Calculated properties

Q: What does r2SCAN+rVV10 give for a neutral Sb atom on Si's site in clean Ge-terminated Si(001)-(2×1) (slab model with a 2.36 nm² lateral cell) (remark: this method missed its lab check; may include the trapping of the dopant's carrier)?
A: The segregation energy from layer 9 to layer 2, negative if favorable is -0.63 eV, the E<sub>seg</sub>(9→3), inter-row site, negative = favourable is -0.35 eV, the ΔE<sub>seg</sub> (L9 → L3, sub-dimer-row site), <0 favourable is -0.18 eV, the energy of the atom in the fourth layer between the dimer rows relative to the ninth layer is -0.32 eV, the segregation energy from layer 9 to layer 4 (beneath a dimer row), negative if favorable is -0.21 eV and the E<sub>seg</sub>, 9th → 6th layer (negative if favorable) is -0.13 eV.

Q: What does RPBE//r2SCAN+rVV10 give for a neutral Ga atom on Si's site in clean Sb-terminated Si(001)-(2×1) (slab model with a 2.36 nm² lateral cell) (remark: r2SCAN+rVV10 missed its lab check)?
A: The segregation energy from layer 9 to layer 2, negative if favorable is -0.46 eV, the E<sub>seg</sub>(9→3), inter-row site, negative = favourable is -0.30 eV, the energy of the atom in the fourth layer between the dimer rows relative to the ninth layer is -0.19 eV, the segregation energy from layer 9 to layer 4 (beneath a dimer row), negative if favorable is 0.09 eV and the E<sub>seg</sub>, 9th → 6th layer (negative if favorable) is -0.01 eV.